First-principles data

rev-vdW-DF2 gives La₂NiTiO₆ (space group No. 123) (pressure: 6 GPa) a magnetization M of 0.0 μ_B/atom.
GGA-PBEsol predicts that CoCuC2 (space group Amm2) has a magnetization M of 0.0 μ_B/atom.